transition-state theory on optB88-vdW//r2SCAN+rVV10 (no better than guessing on published processes) predicts that the initial uptake of dicarbonyl(cyclopentadienyl)(ethyl)ruthenium with no inhibitor on bare Co(0001) surface relative to amorphous SiO2 with 4.1 OH nm⁻² (precursor partial pressure 10 Pa) (remark: r2SCAN+rVV10 missed its lab check on sticking probabilities; first steps on ideal surfaces, not a film's selectivity; one patch of a glass that a learned potential made; the slab has a lower form; this approach missed its lab check on selectivity; uptake on Co(0001) may be too high; uptake on SiO2 is rough) has a log10 of the uptake rate on Co(0001) over that on SiO2 (150 °C) of 3.1, a log10 of the uptake rate on Co(0001) over that on SiO2 (250 °C) of 3.5 and a log10 of the uptake rate on Co(0001) over that on SiO2 (350 °C) of 3.8.